[r2SCAN meta-GGA] CdHg3Te4 (space group Pmm2): length of lattice vector a = 4.648 Å, cell parameter along the b axis = 9.290 Å, unit cell dimension c = 6.566 Å, crystallographic density Dx = 7.172 g/cc, avg. NN distance rNN = 2.842 Å